First-principles data

Task: estimate the r²SCAN result for AuGa2Te5 [I4/m, No. 87].
Answer: volume 28.4 Å³ per atom

Task: estimate the DD-r2SCANH with spin-orbit coupling result for Cs2MgGeTe2Se2 [P-421m].
Answer: excess of the least direct gap over the band gap by DD-r2SCANH 0.00 eV

Task: estimate the r²SCAN result for KPb7Mo8O32 [I-4, No. 82].
Answer: volume 14.8 Å³ per atom

Q: What does HSE06 give for ZnBeSi2N4 [Pc, No. 7]?
A: The calculated least direct gap is 6.16 eV.

Task: estimate the HSE06 result for orthorhombic perovskite scandium aluminate.
Answer: calculated least direct gap 6.77 eV, density 4.30 g/cm³ and energy above competing phases 26 meV/atom
In experiments on it, the density is 4.28 g/cm³ (perovskite).

Q: What does r²SCAN give for BiTaO5 [Cc, No. 9]?
A: The formation energy is -1.92 eV per atom.

Q: What does HSE06 give for Bi2GeO5 [Cmc2_1, No. 36]?
A: The calculated least direct gap is 3.87 eV, the calculated band gap with spin-orbit coupling is 3.59 eV, the density is 7.96 g/cm³ and the energy above competing phases is 20 meV/atom.
As measured, Bi2GeO5 (orthorhombic, Cmc21) has an optical gap of 3.35 eV (powder, nanostructure, from absorption edge near 370 nm, nanosheet microflowers, UV-vis diffuse reflectance).

Task: estimate the HSEsol result for SrIn2Se2S2 [Cccm, No. 66].
Answer: volume 26.9 Å³ per atom

Q: What does r²SCAN give for HgIn15O24 [P-1, No. 2] (remark: the magnetic order is undecided)?
A: The magnetic moment is 0.03 μB per atom.

Task: estimate the r²SCAN result for Na4Li2(O2)(SO4)2 [I4/mmm].
Answer: density 2.61 g/cm³, energy above competing phases 51 meV/atom and cohesive energy 4.14 eV/atom

Q: What does r2SCAN+rVV10 give for GeTeSe [I2_12_12_1, No. 24]?
A: The formation energy is -0.15 eV per atom.

Q: What does r²SCAN give for Pd8CuAg5Hg2 [C2/m, No. 12]?
A: The magnetic moment is 0.00 μB per atom.

Q: What does r²SCAN give for the (001) surface of KCu2PS4 [Pbcm, No. 57]?
A: The surface energy is 0.21 J/m².

Q: What does r²SCAN give for the helium interstitial in Hf9C4N6 [C2/c, No. 15]?
A: The binding energy of one added He atom is -0.65 eV, the volume that one added He atom takes up is 1.6 Å³ and the change of the cell's net moment with one He atom added is 0.00 μB.

Q: What does r2SCAN+rVV10 give for the (001) surface of Zn3GaS4Br [I-4]?
A: The semilocal ionisation energy is 7.36 eV and the semilocal electron affinity is 5.56 eV.

Q: What does r2SCANh give for TaVO5 [Pnma]?
A: The calculated band gap is 3.40 eV.

Q: What does r2SCAN+U give for Mg3CoO4 [Pm-3m, No. 221]?
A: The shear modulus is 120 GPa and the Young's modulus is 293 GPa.

Task: estimate the HSEsol result for Cs15AgPd8I16Cl32 [Cm].
Answer: formation energy -1.18 eV per atom

Task: estimate the r2SCAN+rVV10 result for ZnGaSnSb3 [Imm2].
Answer: bulk modulus 51 GPa

Q: What does r²SCAN give for the (001) surface of Y4Sb3O [P4/nmm, No. 129] (remark: on the first side of (001), O next to Y, H to Sb and Y)?
A: The barrier to splitting gaseous H2O in r2SCAN is 0.12 eV, the barrier to splitting adsorbed H2O in r2SCAN is 0.99 eV, the transition-state energy for splitting H2O in r2SCAN is 0.12 eV and the energy of H2O's fragments side by side in r2SCAN is -0.10 eV.

Q: What does r2SCAN+D4 give for La3N2F2 [R-3m]?
A: The calculated band gap is 0.00 eV.

Q: What does r2SCAN+rVV10 give for Ti12GeW2O32 [C2, No. 5]?
A: The density is 5.17 g/cm³, the energy above competing phases is 33 meV/atom and the cohesive energy is 6.71 eV/atom.

Task: estimate the r2SCAN+rVV10 result for Al2TeSe2 [Cc].
Answer: density 4.20 g/cm³, energy above competing phases 48 meV/atom and cohesive energy 3.88 eV/atom

Task: estimate the r2SCAN+rVV10 result for Ba5(BO3)3Br [P2_1, No. 4].
Answer: shear modulus 19 GPa and Young's modulus 52 GPa

Q: What does r²SCAN give for a neutral oxygen vacancy in NiV9O15 [P-1, No. 2]?
A: The change of the net moment by a vacancy is 2 μB.

Task: estimate the rev-vdW-DF2 result for Ge2TeBr2 [R-3m, No. 166].
Answer: density 5.03 g/cm³ and energy above competing phases 34 meV/atom

Task: estimate the r²SCAN result for Rh5IrAs3 [Imm2, No. 44].
Answer: shear modulus 82 GPa and Young's modulus 218 GPa

Task: estimate the r²SCAN result for ZrTi2GeSi5 [Cmcm].
Answer: magnetic moment 0.00 μB per atom

Task: estimate the r2SCAN+rVV10 result for CdTe [Pm-3n].
Answer: magnetic moment 0.00 μB per atom

Q: What does a search for surface states (r2SCAN) give for corundum-type In2O3 [R-3c] (remark: may differ on a face or cut of like energy)?
A: The calculated semilocal surface band gap is 1.48 eV.

Q: What does r2SCAN+rVV10 give for Rb9Sc8O16 [Cmmm, No. 65]?
A: The magnetic moment is 0.00 μB per atom.

Q: What does r²SCAN give for CsSc2ZrAsTe3 [R3m, No. 160]?
A: The density is 5.61 g/cm³, the energy above competing phases is 119 meV/atom, the cohesive energy is 4.33 eV/atom and the states at Fermi level is 0.49 per eV per atom.